pyrrole adsorbed on hydroxylated α-Al2O3(0001), with 15.3 bridging OH per nm², 0.73 intact molecules per nm² by rev-vdW-DF2//r2SCAN+rVV10 (remark: not checked against measurements) -> adsorption energy, negative when adsorption is favourable -0.60 eV
CF3 on an a-SiO2 surface with an OH density of 4.1 nm⁻², 0.69 intact molecules per nm² by rev-vdW-DF2//r2SCAN+rVV10 (remark: the same calculation in r2SCAN+rVV10 missed its lab check; one small patch, and a learned potential made the glass; the surface is metastable, as it has a lower form; at best metastable, as a reacted form is lower in r2SCAN+rVV10) -> adsorption energy, negative when adsorption is favourable -0.29 eV
HMe-amd adsorbed on Ni/Si-terminated NiSi(111), HMe-amd: N,N'-dimethylacetamidine by RPBE//rev-vdW-DF2 (remark: the same calculation in rev-vdW-DF2 missed its lab check) -> surface binding energy of the adsorbate, Eb (negative if bound) -0.95 eV, formation energy relative to CH4(g), NH3(g) and H2(g) 4.37 eV
PF3 adsorbed on Si-terminated tetragonal MoSi2(112) precovered with 15.7 Si per nm², 1.65 nm² cell by r2SCAN+rVV10//rev-vdW-DF2 (remark: the same calculation in rev-vdW-DF2 missed its lab check on clean surfaces; the search may have missed a lower arrangement of the layer; the layer is metastable) -> surface binding energy of the adsorbate, Eb (negative if bound) -0.76 eV
BuSH adsorbed on Si(100)-(2×1), with one OH and one H on each dimer, and every OH on the same side of the row, 0.85 intact molecules per nm² by rev-vdW-DF2//r2SCAN+rVV10 (remark: not checked against measurements) -> adsorption energy, negative when adsorption is favourable -0.65 eV
InMe3 adsorbed on bare monoclinic HfO2(-111), 0.76 intact molecules per nm² by HSE06-D3//r2SCAN+rVV10 (remark: not checked against measurements) -> adsorption energy, negative when adsorption is favourable -1.65 eV
MgCp2 adsorbed on amorphous InGaZnO4 with 6.9 OH per nm², 0.86 intact molecules per nm² by r2SCAN+rVV10 (remark: not checked against measurements; partly dissociated, with a bond stretched by over 18%; one small patch, and a learned potential made the glass; the surface is metastable, as it has a lower form; a bond of the surface opens) -> adsorption energy, negative when adsorption is favourable -2.14 eV
MoCl5/Mo(110) by r2SCAN+rVV10//rev-vdW-DF2 (remark: the same calculation in rev-vdW-DF2 missed its lab check; some starts fell apart, so it may be short-lived) -> surface binding energy of the adsorbate, Eb (negative if bound) -6.95 eV, E_form (ref. Mo(s), HCl(g), H2(g)) -7.72 eV
surface-bound H2O on silicon-terminated C54-TiSi2(111) by rev-vdW-DF2 (remark: this method missed its lab check) -> surface binding energy of the adsorbate, Eb (negative if bound) -0.33 eV
acetylacetone (enol) adsorbed on chlorinated rutile TiO2(110), with 2.6 terminal Cl and 2.6 bridging Cl per nm², 0.87 intact molecules per nm² by rev-vdW-DF2//r2SCAN+rVV10 (remark: not checked against measurements; depends on the slab's thickness) -> adsorption energy, negative when adsorption is favourable -1.26 eV
PF3 adsorbed on Ru/Si-terminated CsCl-type RuSi(110) by optB88-vdW//rev-vdW-DF2 (remark: the same calculation in rev-vdW-DF2 missed its lab check) -> surface binding energy of the adsorbate, Eb (negative if bound) -1.53 eV, formation energy relative to HF(g), PH3(g) and H2(g) -3.07 eV
2,2,6,6-tetramethyl-3,5-heptanedione (enol) adsorbed on β-Si3N4(0001) with 6.0 NH2 and 6.0 NH per nm², coverage 0.67 per nm², intact by HSE06-D3//r2SCAN+rVV10 (remark: not checked against measurements) -> adsorption energy, negative when adsorption is favourable -0.78 eV
benzotriazole adsorbed on TiN(111), with a full layer of O in the places of the next N, and H on one O in three, 1.08 intact molecules per nm² by r2SCAN+rVV10 (remark: not checked against measurements; an idealized termination) -> adsorption energy, negative when adsorption is favourable -1.04 eV
CH3CH(CH3)NCHCH3 adsorbed on Al/Ni-terminated NiAl(110) by RPBE//rev-vdW-DF2 (remark: the same calculation in rev-vdW-DF2 missed its lab check) -> surface binding energy of the adsorbate, Eb (negative if bound) -0.02 eV, formation energy relative to CH4(g), NH3(g) and H2(g) 5.22 eV
(CH3)3SiN(CH3)2 adsorbed on bare Ru(0001), 0.99 intact molecules per nm² by vdW-DF2 (remark: the same calculation in r2SCAN+rVV10 missed its lab check) -> adsorption energy, negative when adsorption is favourable -0.71 eV
(2,4-dimethylpentadienyl)(ethylcyclopentadienyl)ruthenium adsorbed on Si0.5Ge0.5(100)-(2×1), with one H on each dimer atom, 0.82 intact molecules per nm² by RPBE-D3//r2SCAN+rVV10 (remark: not checked against measurements; one random arrangement of the alloy) -> adsorption energy, negative when adsorption is favourable -0.58 eV
pyridine adsorbed on a free monolayer of MoS2, 0.72 intact molecules per nm² by r2SCAN+rVV10 (remark: not checked against measurements) -> adsorption energy, negative when adsorption is favourable -0.47 eV